Calculations on CuRhTi (space group I4mm) with MACE-MPA-0 (machine-learned potential) yield a lowest optical phonon at the zone centre (negative if imaginary) of 146.5 cm⁻¹. With DFT (PBEsol), we obtain for Cd<sub>2</sub>SiO<sub>4</sub> (space group I4/mmm) (in the unit cell of Sr<sub>2</sub>SiO<sub>4</sub>) a lowest optical phonon at the zone centre (negative if imaginary) of -61.48 cm⁻¹. With Stillinger-Weber (force field), we obtain for CdZn5S4Se2 (space group P3m1) (+3.38% shear strain between [11-20] and [1-100]) a lowest optical phonon at the zone centre (negative if imaginary) of 40.07 cm⁻¹. With DFT (r2SCAN), we obtain for Al<sub>2</sub>BP<sub>3</sub> (space group P3m1) (pressure: 6 GPa) a lowest optical phonon at the zone centre (negative if imaginary) of 91.35 cm⁻¹, a mean lattice thermal conductivity at 300 K of 43.18 W/(m K), a lattice thermal conductivity across the c axis at 300 K of 43.88 W/(m K), a lattice thermal conductivity along the c axis at 300 K of 41.78 W/(m K) and a mean lattice thermal conductivity at 300 K with a single isotope of each element of 43.44 W/(m K). Calculations on Sb<sub>2</sub>S<sub>2</sub>Se (space group R-3m) with PET-MAD-S 1.6+D3(BJ) (machine-learned potential) yield a lowest optical phonon at the zone centre (negative if imaginary) of 56.16 cm⁻¹. Calculations on RbLiZnF6 (space group P312) (-0.75% uniaxial strain along [0001]) with hybrid DFT (HSE06) yield a lowest optical phonon at the zone centre (negative if imaginary) of -441.9 cm⁻¹. Calculations on ordered Sc<sub>0.5</sub>Ga<sub>0.5</sub>N (space group Cm) (+2% strain applied along the [010] axis) with DFT (PBEsol) yield a lowest optical phonon at the zone centre (negative if imaginary) of 131.9 cm⁻¹. With MACE-MPA-0 (machine-learned potential), we obtain for dhcp Pd (-0.8% strain applied along the [11-20] axis) a lowest optical phonon at the zone centre (negative if imaginary) of 54.26 cm⁻¹. With MACE-MPA-0 (machine-learned potential), we obtain for InB<sub>3</sub>Sb<sub>2</sub>As<sub>2</sub> (space group Amm2) (-4.5% (001) biaxial strain, out-of-plane dimension fixed) a lowest optical phonon at the zone centre (negative if imaginary) of 35.45 cm⁻¹. With PET-MAD-S 1.6 (machine-learned potential), we obtain for Nb<sub>2</sub>HfN (space group P4/nmm) a lowest optical phonon at the zone centre (negative if imaginary) of 65.60 cm⁻¹. With vdW-DF3-opt2, we obtain for CH<sub>4</sub> (space group I-43m) (pressure: 1 GPa) (remark: doubtful: the pseudopotential, basis or grid may have caused an error) a lowest optical phonon at the zone centre (negative if imaginary) of 214.6 cm⁻¹. With HSEsol, we obtain for Al<sub>4</sub>N<sub>3</sub>P (space group P3m1) a lowest optical phonon at the zone centre (negative if imaginary) of 105.4 cm⁻¹. With hybrid DFT (HSE06), we obtain for Al<sub>2</sub>In<sub>2</sub>P<sub>3</sub>As (space group P-4m2) (+3% strain applied along the [110] axis) a lowest optical phonon at the zone centre (negative if imaginary) of 55.90 cm⁻¹. With DFT (PBEsol), we obtain for ordered Sn<sub>0.125</sub>Ge<sub>0.75</sub>Si<sub>0.125</sub> (space group I-4) (+3% (001) biaxial strain, out-of-plane dimension fixed) a lowest optical phonon at the zone centre (negative if imaginary) of 71.88 cm⁻¹. With hybrid DFT (HSE06), we obtain for MgSiF<sub>6</sub> (space group Fm-3m) a lowest optical phonon at the zone centre (negative if imaginary) of -35.52 cm⁻¹. With DFT (r2SCAN), we obtain for GaNiIr<sub>2</sub> (space group P4/mmm) a lowest optical phonon at the zone centre (negative if imaginary) of 73.07 cm⁻¹. With DFT (r2SCAN), we obtain for YbIn2Sb2 (space group P-3m1) (on the lattice of YbCd2Sb2) a lowest optical phonon at the zone centre (negative if imaginary) of 56.62 cm⁻¹. Calculations on AlNaSe<sub>2</sub> (space group C2/c) (+1.6% (001) biaxial strain, out-of-plane dimension fixed) with PET-OMat-S+D3(BJ) (machine-learned potential) (remark: doubtful: it relaxed to a cell whose proportions differ from the given one's by over 8%) yield a lowest optical phonon at the zone centre (negative if imaginary) of 83.22 cm⁻¹. Calculations on Ga<sub>3</sub>InP<sub>2</sub>Sb<sub>2</sub> (space group R3m) with DFT (LDA) yield a lowest optical phonon at the zone centre (negative if imaginary) of 29.84 cm⁻¹. With DFT (PBEsol), we obtain for Li<sub>2</sub>KSb (space group Amm2) a lowest optical phonon at the zone centre (negative if imaginary) of -25.18 cm⁻¹. With DFT (LDA), we obtain for VAlO<sub>4</sub> (space group F-43m) (+2% (001) biaxial strain, out-of-plane dimension fixed) a lowest optical phonon at the zone centre (negative if imaginary) of 98.87 cm⁻¹. Calculations on ZrGeO4 (space group I41/a) (+1.5% biaxial strain in the (001) plane) with rigid-ion Morse (force field) yield a lowest optical phonon at the zone centre (negative if imaginary) of 173.1 cm⁻¹. Calculations on V2Ni (space group Fmmm) (+1% biaxial strain in the (010) plane) with DFT (r2SCAN) yield a lowest optical phonon at the zone centre (negative if imaginary) of 146.0 cm⁻¹. Calculations on GaHg<sub>2</sub>CuTe<sub>3</sub>S (space group Cm) (+3.6% (001) biaxial strain, out-of-plane dimension fixed) with DFT (PBEsol) yield a lowest optical phonon at the zone centre (negative if imaginary) of 32.03 cm⁻¹. Calculations on LaIrGe2Sn (space group I4mm) with hybrid DFT (HSE06) yield a lowest optical phonon at the zone centre (negative if imaginary) of 77.60 cm⁻¹. Calculations on CaB<sub>2</sub>SiS<sub>6</sub> (space group P1) with MACE-MPA-0 (machine-learned potential) yield a lowest optical phonon at the zone centre (negative if imaginary) of 64.69 cm⁻¹. With MACE-MPA-0 (machine-learned potential), we obtain for ZrAlNaO<sub>4</sub> (space group I-4) a lowest optical phonon at the zone centre (negative if imaginary) of 119.7 cm⁻¹. Calculations on InAl2P2As (space group I-4m2) with DFT (LDA) yield a lowest optical phonon at the zone centre (negative if imaginary) of 79.33 cm⁻¹. With hybrid DFT (HSE06), we obtain for BaAl<sub>2</sub>SiSn (space group P3m1) a lowest optical phonon at the zone centre (negative if imaginary) of 38.98 cm⁻¹. Calculations on BaCuF<sub>3</sub> (space group Pm-3m) with DFT (PBEsol) yield a lowest optical phonon at the zone centre (negative if imaginary) of -110.9 cm⁻¹. With SevenNet-0 (machine-learned potential), we obtain for WMnFeAl (space group F-43m) (+2% biaxial strain in the (001) plane) a lowest optical phonon at the zone centre (negative if imaginary) of 143.2 cm⁻¹. Calculations on V<sub>5</sub>Ti (space group C2/m) with MACE-MPA-0 (machine-learned potential) yield a lowest optical phonon at the zone centre (negative if imaginary) of 149.1 cm⁻¹.